- AgAlCrTaVW (P4mm, No. 99): DFT-r2SCAN V/N 15.9 Å³/atom